Computed values

* Br8 Sn1 Tl6 [R3̄, No. 148]: r²SCAN+rVV10 electron mass (in the ab plane) 0.92 m_e, electron mass (along c) 0.71 m_e
* Mn1 Pt3 Si4 Sr2 [P4̄m2, No. 115]: r²SCAN plasma frequency 4.30 eV, rms Fermi velocity 5.85 ×10⁵ m/s, resistivity times mean free path 16.0 ×10⁻¹⁶ Ω m², lowest plasma frequency 2.00 eV, highest plasma frequency 5.08 eV, resistivity times mean free path along best axis 11.5 ×10⁻¹⁶ Ω m²
* La1 Mg1 Pd1 [P6̄2m, No. 189]: r²SCAN interband ε2 (3 eV) 8.5, interband ε2 (5 eV) 5.5
* Ca2 Ir2 Ni1 [Immm, No. 71]: r²SCAN states at Fermi level with spin-orbit coupling 0.48 per eV per atom, cohesive energy with spin-orbit coupling 4.70 eV/atom
* Ge2 Nb3 Ru3 Si1 [P31m, No. 157]: r²SCAN resistivity times mean free path along worst axis 33.2 ×10⁻¹⁶ Ω m²
* La3 Pd2 Sn7 [Cmmm, No. 65], 119Sn Mössbauer spectrum: r²SCAN mean isomer shift against CaSnO3 or SnO2 2.09 mm/s
* SrNpIrO6 [P-31c]: r²SCAN nearest neighbours (Ir–O) 2.00 Å, nearest neighbours (Np–O) 2.09 Å, nearest neighbours (Sr–O) 2.51 Å
* Ag2 Ca2 Sn1 [C2/c, No. 15]: r²SCAN interband ε2 (3 eV) 6.7, interband ε2 (5 eV) 4.4